Formula, Symmetry, Theory, Minimum gallium–oxygen bond distance d_min [Å], Minimum tantalum–oxygen bond distance d_min [Å], Minimum calcium–oxygen bond distance d_min [Å]
CaGaTaO5, C2/c, DFT-r2SCAN, 1.83, 1.96, 2.35